First-principles data

IrWO5 (space group #107) by r²SCAN+SOC -> net moment 0.30 μB per atom
CuAg2Al3S6 (space group #5) by HSE06 (remark: doubtful: it includes the strain energy of another functional's geometry) -> energy of mixing from CuAlS2 and AgAlS2 in the P-4m2 structure 13.79 meV/atom
VPtS2Se2 (space group #156) by MS2 (remark: doubtful: it includes the strain energy of another functional's geometry) -> energy of formation -0.56 eV per atom
Cr3Co4Zn (space group #166) by MACE-MPA-0 (machine-learned potential) -> elastic constant C44 45.97 GPa, Poisson's ratio (Hill average) 0.374, longitudinal speed of sound in a polycrystal 5.273 km/s, transverse speed of sound in a polycrystal 2.363 km/s, elastic Debye temperature 349.4 K
Sb2GaN2As (space group #156) by r2SCAN -> energy of formation 0.39 eV per atom
Zr6Zn2P (space group #189) by PBEsol -> elastic constant C33 175.7 GPa, elastic constant C44 42.10 GPa, Poisson's ratio (Hill average) 0.340, longitudinal speed of sound in a polycrystal 5.073 km/s, transverse speed of sound in a polycrystal 2.495 km/s, elastic Debye temperature 311.6 K
In2AlAs2Bi (space group Cm), on the lattice of In2AlAs2Sb by HLE17 -> calculated band gap 0.00 eV
CdBeSSe (space group #31), (001)-plane biaxial strain: +2.4% by r2SCAN -> longest distance from Be to its first shell of neighbours 2.355 Å, strain normal to the (001) plane -1.654 %